{"formula": "Ir deposited on Ir(111) by thermal ALD with the (MeCp)Ir(COD) → O2 → H2 pulsing sequence", "case": "doses: 10 Pa for 2 s then 100 Pa for 10 s then 100 Pa for 10 s, with 5 s purges, cod: 1,5-cyclooctadiene", "xc": "a mean-field microkinetic model on rev-vdW-DF2 (worse than guessing on published processes)", "remark": "this model missed its lab check; the model has no sink for the precursor's carbon, so any that stays limits growth; no growth of Ir; that may be false, as this functional puts deposition too far uphill", "net Ir growth per cycle (100 °C) [atoms/nm²]": 0.00, "net Ir growth per cycle (200 °C) [atoms/nm²]": 0.00}
{"formula": "W replacing Si at the (112)[1-10] STGB in C11b WSi2", "case": "substituting on the most compressed Si site, one antisite atom per 0.82 nm²", "xc": "r2SCAN meta-GGA", "remark": "not checked against measurements", "segregation energy from a substitutional site in bulk WSi2 (negative if bound) [eV]": -0.64}
{"formula": "single Co atom on freestanding monolayer 1H-WSe2 with one W and its six coordinating Se atoms removed", "case": "adsorption geometry, 74-atom sheet under periodic boundary conditions", "xc": "r2SCAN+rVV10", "highest filled level relative to the vacuum (on the atom's side) [eV]": -5.35, "lowest empty level relative to the vacuum (on the atom's side) [eV]": -5.09}
{"formula": "amorphous InGaZnO4", "case": "In atom (bonded to 5 O; 3.04 Å from the defect) at an O vacancy holding one H (charge +1; as H on metal; the missing O was bonded to 1 In, 1 Ga and 2 Zn; nearest metals Ga at 2.0 Å, Zn at 2.2 Å, Zn at 2.4 Å, In at 3.0 Å and Ga at 3.1 Å)", "xc": "LAK on r2SCAN geometries", "remark": "such values missed their lab check, which had only other elements; a learned potential made the glass", "quadrupole coupling C_Q of ¹¹⁵In [MHz]": -180}